Calculated properties

| Formula | Space group | Theory | Remark | Bulk/shear modulus ratio | P-wave velocity V_P [km/s] | Transverse speed of sound [km/s] | Average acoustic velocity [km/s] | Θ_D [K] | Minimum phonon thermal conductivity [W m-1 K-1] |
|---|---|---|---|---|---|---|---|---|---|
| Ca₄Pd₃Ag | P4/mmm | r²SCAN | metallic, and in good metals electrons carry most of the heat | 2.21 | 4.04 | 2.15 | 2.40 | 254 | 0.58 |
| TiCuSiP | P4/nmm | r²SCAN | metallic, and in good metals electrons carry most of the heat | 1.57 | 7.16 | 4.20 | 4.66 | 581 | 1.5 |